DFT results

Ga3As2Bi in Cm by PBE+D3(BJ) → theoretical energy gap between occupied and unoccupied states 0.000 eV
V4MoSi3 in I4/mcm by DFT (LDA) → N(E) within ~0.4 eV of EF 0.707 states/eV per atom
In4P2AsSb in Amm2, neutral In-on-Sb antisite, 32-atom cell, from the pure elements by r2SCAN+D4 (remark: doubtful: it includes the strain energy of another functional's geometry) → E_f 1.54 eV
ZrSrTe6 in Amm2, free-standing 2D crystal, 2 ML by DFT (PBE) → N(E) within ~0.2 eV of EF 0.345 states/eV per atom
MgSiO3 (001) surface in C2/m, film 11.1 angstroms in thickness by PBE+D3(BJ) → electron affinity χ 3.75 eV
BiSb5Se3Te6 in P1, neutral selenium-on-antimony antisite defect (site 1 of 5), 30-atom supercell by PBE+D3(BJ) → average outward relaxation of the first-neighbor shell around the defect -0.007 Å, maximum displacement of a host atom from its unrelaxed position 0.230 Å
rutile MoO2 in P42/mnm, (001) surface, 4.0 Å film by rVV10 → theoretical VBM–CBM gap 0.00 eV
GaAl5P3As3 in P31m by rSCAN (remark: doubtful: it includes the strain energy of another functional's geometry) → formation energy -0.65 eV atom⁻¹
PtNi3Ge2Si2 in Pm by DFT (PBE) → N(E) within ~0.4 eV of EF 0.331 states/eV per atom
Fe2BiScO6 in R3, zirconium substitutional on scandium, 1-in-4 replacement by DFT (PBE) (remark: not the ground state) → lattice parameter a 5.455 Å, c lattice constant 14.42 Å, average bond length at the dopant site (6 nearest neighbors) 2.128 Å, volume change per atom 0.709 %
Sn2Co (101) surface in I4/mcm, film 10.2 angstroms in thickness by DFT (PBEsol) → N(E) within ~0.2 eV of EF 0.745 states/eV per atom
ordered Zr0.5Hf0.5N (110) surface in P4/mmm, film 11.3 angstroms in thickness by DFT (r2SCAN) → surface energy per unit area 1.62 J/m^2
α-Sn (110) surface in Fd-3m, hydrogen-terminated film, 4.7 Å thick by rVV10 → E_vac − E_VBM 5.03 eV
Pb2Mg (11-20) surface in P-6m2, film 6.9 angstroms in thickness by DFT (PBEsol) → average distance from each atom to its closest neighbor 3.092 Å, slab thickness between the outermost nuclei 4.723 Å, shortest interatomic contact 3.049 Å
BaLaCuBO5 in P4bm, In substituting for Cu, 1 in 4 by DFT (PBE) → N(E) within ~0.4 eV of EF 0.046 states/eV per atom
SnHfSe4 in P-3m1, iodine substitutional on selenium (next to 3 Hf), 1-in-16 replacement by TPSS (remark: doubtful: it includes the strain energy of another functional's geometry) → energy of substitution 0.59 eV
AuSb2 in Pa-3 by DFT (LDA) → N(E) within ~0.4 eV of EF 0.422 states/eV per atom
beta-Ge3N4 in P6_3/m, bismuth substitutional on germanium, 1-in-12 replacement by DFT (PBE) → lattice parameter a 8.195 Å, c lattice constant 3.176 Å, average bond length at the dopant site (4 nearest neighbors) 2.158 Å, volume change per atom 3.752 %
WMoSTe3 in P3m1, Hf substituting for Mo, 1 in 4 by DFT (LDA) → theoretical energy gap between occupied and unoccupied states 0.000 eV
Ge3Si3P4As2, sulfur substitutional on arsenic (next to 2 Ge and 1 Si) in a sheet, doped with 16.7% sulfur by DFT (PBEsol) (remark: doubtful) → work function Φ 3.95 eV
SnNiAu in I4/mmm by PET-OMat-S (machine-learned potential) (remark: without LO-TO splitting) → highest Γ-point phonon frequency 189 cm-1
diamond-cubic Ge (311) surface, hydrogen-terminated film, 8.7 Å thick by DFT (r2SCAN) → E_vac − E_VBM 4.97 eV
SnRbCsClI5 in Imm2 by DFT (r2SCAN) (remark: doubtful: the cell and its end members may not have kept one structure) → energy relative to the composition-weighted average of Cs2SnClI5 and Rb2SnClI5 in their I4mm forms 0.685 meV/atom
TiHfSrBaO6 in Pmmm by DFT (r2SCAN) (remark: doubtful) → directional harmonic mean hole mass ⟨1/mh*⟩⁻¹ 1.297 m_0